{"formula": "AlN", "case": "aluminum-site platinum, charge -2, spin 1/2, about C1 symmetry, nucleus: N with 3 Al at 1.80 to 1.85 Å and 1 Pt at 2.18 Å, 2.18 Å from the atom with the most spin", "xc": "PBEsol on HSE06 geometries", "isotropic part of the nitrogen-14 hyperfine tensor [MHz]": 8.73, "nitrogen-14 anisotropic hyperfine parameter (A∥ − a)/2 [MHz]": 5.55, "CQ(¹⁴N) [MHz]": 1.93, "local spin population from Voronoi analysis [electrons]": 0.117}
{"formula": "quartz (SiO2)", "sg": "P3_221", "case": "defect pair of silicon-site zirconium and silicon-site arsenic, net spin 1 μB at charge 0 and 0 μB at charge -1", "xc": "HISS", "remark": "one charge is never the lowest (negative U); such values missed their lab check", "ΔE_rel at q = 0, initial geometry q = -1 [eV]": 1.94, "SHR in charge state 0, from the geometry of charge state -1": 80, "effective phonon energy at charge 0, 0/-1 configuration coordinate [meV]": 21, "ΔE_rel at q = -1, initial geometry q = 0 [eV]": 2.33, "SHR in charge state -1, from the geometry of charge state 0": 93, "effective phonon energy at charge -1, 0/-1 configuration coordinate [meV]": 22}